formula, system, functional, remark, result
"thermal ALD of Mo on Mo(110) from MoCl5, then N2H4", "doses: 10 Pa for 2 s then 100 Pa for 10 s, with 5 s purges", a mean-field microkinetic model on optB88-vdW//rev-vdW-DF2 (worse than guessing on published processes), "this model missed its lab check; saturation is unsure, as dense layers rebuild the surface; no growth of Mo, with solid MoN favoured; that may be false, as this functional puts deposition too far uphill", net growth per cycle of molybdenum at a deposition temperature of 200 °C 0.00 atoms/nm²; net growth per cycle of molybdenum at a deposition temperature of 300 °C 0.00 atoms/nm²; net growth per cycle of molybdenum at a deposition temperature of 400 °C 0.00 atoms/nm²
"thermal ALD of Mo3Si on Si-terminated Mo3Si(110) from Mo(PF3)6, then Si2H6", "doses: 10 Pa for 2 s then 100 Pa for 10 s, with 5 s purges", a mean-field microkinetic model on r²SCAN+rVV10//rev-vdW-DF2 (worse than guessing on published processes), "this model missed its lab check; no growth of Mo3Si; that may be false, as this functional puts deposition too far uphill", net growth per cycle of molybdenum at a deposition temperature of 400 °C 0.00 atoms/nm²; net growth per cycle of silicon at a deposition temperature of 400 °C 0.00 atoms/nm²
"MoSi2 thermal ALD with alternating MoF6 and SiH3N(CH3)2 pulses, MoF6 first, on Si-terminated tetragonal MoSi2(112)", "doses: 10 Pa for 2 s then 100 Pa for 10 s, with 5 s purges", a mean-field microkinetic model on r²SCAN+rVV10//rev-vdW-DF2 (worse than guessing on published processes), "this model missed its lab check; some by-products' volatility is assumed; saturation is unsure, as dense layers rebuild the surface; self-limited growth, off the film's composition", net growth per cycle of molybdenum at a deposition temperature of 200 °C 1.3 atoms/nm²; net growth per cycle of silicon at a deposition temperature of 200 °C 0.53 atoms/nm²